First-principles data

Q: What does r2SCAN+rVV10 give for a surface Ru atom (bonded to 9 Ru, and to Cl of the adsorbate; level with the adsorbate-free surface's top heavy atom; one of 3 alike) beside reacted ClF3 (split into Cl (on Ru) and 3 × F (on Ru)) on adsorbate-free Ru (0001) facet (coverage 0.99 per nm²) (remark: other products may be lower)?
A: The shortest Ru–Ru bond is 2.55 Å, the d_max(Ru–Ru) is 2.73 Å and the Ru–Cl(ads) bond length is 2.48 Å.

Task: estimate the HSE06 on r2SCAN geometries result for a Zn atom (bonded to 4 O; 3.93 Å from the defect) at interstitial H (charge -1; as H on metal; nearest metals Ga at 1.6 Å, Zn at 2.9 Å, Ga at 3.2 Å, In at 3.2 Å and Ga at 3.3 Å) in amorphous InGaZnO₄ (remark: such values missed their lab check; a learned potential made the glass; usually not the lowest form at this charge).
Answer: QCC C_Q for Zn-67 16.1 MHz